Simulation summary

Calculations on N_O near the a-HfO$_{2}$/a-In$_{3}$GaZn$_{2}$O$_{8}$ interface (6.4 Å from interface 1 on the amorphous In$_{3}$GaZn$_{2}$O$_{8}$ side) with HSE (remark: one site in one model; includes a wider rearrangement of the stack; this method missed its lab check) yield a transition level above valence band of amorphous In3GaZn2O8 (+3/+2) of 1.15 eV.

With r²SCAN, we obtain for an O vacancy near the interface of amorphous Al2O3 on amorphous In3GaZn2O8 (3.2 Å into the amorphous Al2O3 from interface 2, at a site bonded to 3 Al) (remark: one site in one model; one charge is only metastable; a nearby site is lower; a lower state of another sort isn't counted; not converged with the cell's size; a lower structure may be missing; the same calculation in HSE06 missed its lab check) a transition level above valence band of amorphous In3GaZn2O8 (+2/+1) of 3.11 eV and a transition level above valence band of amorphous In3GaZn2O8 (+2/0) of 2.56 eV.